Simulation summary

BaAgBiS3(100) in P2_1/m (film thickness 8.2 Å) was studied in rev-vdW-DF2, where its electron affinity χ equals 4.82 eV.

Within r2SCAN+D3(BJ), a 2D slab of Bi5SbS2Te7 in Cm (layer count 1) is found to have an electron affinity χ of 4.45 eV.

A (100) slab of copper silver sulfide (AgCuS) in Pnma (film thickness 11.9 Å) was studied in sX-LDA, where its electron affinity χ equals 3.16 eV.

Within DFT-PBEsol, Tl2MnSnCl6(11-20) in R-3 (film thickness 14.8 Å) (remark: not the ground state) is found to have an electron affinity χ of 3.77 eV.

The (110) surface of Ca2Hf3O8 in C2/m (5.5 Å film) was studied in DFT-PBEsol, where its electron affinity χ equals 2.48 eV.

Within mTASK, a 2D slab of SnBiSe in P3m1 (layer count 1) (remark: doubtful) is found to have an electron affinity χ of 2.43 eV.

A (010) slab of dialuminum tritelluride (Al2Te3) in Cc (film thickness 12.7 Å) was studied in DFT (LDA), where its electron affinity χ equals 3.95 eV.

The (010) surface of Al2GaP2As in Imm2 (3.9 Å film) was studied in DFT-PBEsol, where its electron affinity χ equals 3.78 eV.

Within HISS+SOC, the (100) surface of LaCoN3 in P-1 (4.0 Å film) is found to have an electron affinity χ of 2.07 eV.

The (11-20) surface of KTlAu2Te2 in P-3m1 (4.7 Å film) was studied in DFT-r2SCAN, where its electron affinity χ equals 3.42 eV.

Within DFT-HSE06, a 2D slab of In3GaTe2Se2 (remark: doubtful) is found to have an electron affinity χ of 4.17 eV.

Within DFT-r2SCAN, ST12 germanium(100) (8.9 Å layer with hydrogen surface passivation) is found to have an electron affinity χ of 3.77 eV.

Within rev-vdW-DF2, a 2D slab of indium sulphide (In2S3) in Pbam (2-layer) is found to have an electron affinity χ of 4.89 eV.

Within DFT (LDA), a 2D slab of ZrSHCl in R3m (2-layer) (remark: doubtful) is found to have an electron affinity χ of 6.15 eV.

A sheet of HfVSnS6 in Cm (2 layers) was studied in r2SCAN+rVV10, where its electron affinity χ equals 6.20 eV.

Within DFT-PBEsol, Ba2ThCu2Se5(010) in C2/m (film thickness 8.4 Å) is found to have an electron affinity χ of 3.17 eV.

A neutral Vac(I) center (next to 3 Sr) in a sheet of Sr2CaI6 (cell size N_atoms = 45) was studied in DFT-HSE06 (remark: doubtful), where its electron affinity χ equals 2.74 eV.

CaMg2S3(010) in Immm (film thickness 8.1 Å) was studied in SCAN+rVV10, where its electron affinity χ equals 1.75 eV.

Within DFT-r2SCAN, Cd2HgS2Se(100) in Cmc2_1 (film thickness 12.6 Å) is found to have an electron affinity χ of 4.54 eV.

The (010) surface of Cs2NiPo2 in Immm (4.2 Å film) was studied in DFT-r2SCAN, where its electron affinity χ equals 3.32 eV.

Within DFT-HSE06, the (101) surface of Tl2SeBr6 in I4/m (5.9 Å film) is found to have an electron affinity χ of 4.37 eV.

A 2D slab of germanium(II) iodide (GeI2) in R-3m (2-layer) was studied in DFT-HSE06, where its electron affinity χ equals 3.51 eV.

CsAuS(010) in Cmcm (film thickness 8.4 Å) was studied in DFT (LDA), where its electron affinity χ equals 2.68 eV.

Within r2SCAN+rVV10, a neutral Va(Se) center (next to 1 V and 2 W) in a sheet of WMoVSe6 (cell size N_atoms = 27) (remark: doubtful) is found to have an electron affinity χ of 5.07 eV.

A (11-20) slab of dilithium hexafluorozirconate (Li2ZrF6) in P-31m (film thickness 10.0 Å) was studied in DFT-PBEsol, where its electron affinity χ equals 2.30 eV.

LaYCu2O4(11-20) in P-3m1 (film thickness 3.7 Å) was studied in vdW-DF3-opt2, where its electron affinity χ equals 2.41 eV.

Within DFT-r2SCAN, the (10-10) surface of Pb2SnS2Te in P-3m1 (7.4 Å film) is found to have an electron affinity χ of 3.75 eV.

Within BLYP, AgBiF4(100) in I4_1md (film thickness 11.5 Å) is found to have an electron affinity χ of 3.54 eV.

A (10-11) slab of geikielite (magnesium titanium trioxide) in R-3 (film thickness 8.3 Å) was studied in DFT-r2SCAN, where its electron affinity χ equals 2.69 eV.

A 2D slab of Sn3S4Se2 in R3 (layer count 1) was studied in HSE06+D3 (remark: doubtful), where its electron affinity χ equals 4.84 eV.

MgZnSe2(100) in Pmn2_1 (film thickness 4.1 Å) was studied in r2SCAN+D3(BJ), where its electron affinity χ equals 3.09 eV.

Cs2SnCl2I2(100) in I4/mmm (film thickness 11.1 Å) was studied in PBEsol+D3, where its electron affinity χ equals 2.89 eV.